{"formula": "clean (0001) facet of Ru", "case": "reaction Et2S → C2H5S* + C2H5* (Et2S = diethyl sulfide), 1.01 nm² cell", "xc": "rev-vdW-DF2//r2SCAN+rVV10", "remark": "r2SCAN+rVV10 missed its lab check on barriers; a lower path may exist", "activation barrier (from the adsorbed state) [eV]": 0.85, "transition-state energy (relative to the separated reactants) [eV]": -1.27}